| Crystal | Space group | Case | Functional | Remark | Surface energy [J/m2] |
|---|---|---|---|---|---|
| Hf₆Zr₃N | Cmc2₁, orthorhombic | (310)-oriented surface | r2SCAN meta-GGA | - | 1.98 |
| Ce₂Co₃Ga₅ | Ibam, orthorhombic | (101)-oriented surface | r2SCAN meta-GGA | - | 1.13 |
| CsCl-type GdAu | - | (221)-oriented surface | r2SCAN meta-GGA | - | 1.08 |
| Mn₃Fe | P4/mmm, tetragonal | (100)-oriented surface | r2SCAN meta-GGA | - | 2.12 |
| Sr₄Pd₅Zn₃ | P-6m2, hexagonal | (10-14)-oriented surface | r2SCAN meta-GGA | - | 0.76 |
| Ni₇Zn₂Ga₃ | Fmmm, orthorhombic | (111)-oriented surface, NSP calculation | r2SCAN meta-GGA | - | 1.82 |
| Ca₂Pt₂Ag | Immm, orthorhombic | (112)-oriented surface | r2SCAN meta-GGA | - | 0.92 |
| Ag2CuSbTe4 | I-42m | (101) surface | r2SCAN+rVV10 | perhaps lowered by a distortion | 0.39 |
| TlBiP2Se6 | P21/c | (100) surface | r2SCAN+rVV10 | - | 0.20 |
| HfNb₅ | Cmmm, orthorhombic | (100)-oriented surface | r2SCAN meta-GGA | - | 2.11 |
| MnNiSn | F-43m | (111) surface | r2SCAN meta-GGA | - | 1.22 |
| CaLaCrTiO₆ | P2₁, monoclinic | (010)-oriented surface | r2SCAN+U | - | 1.46 |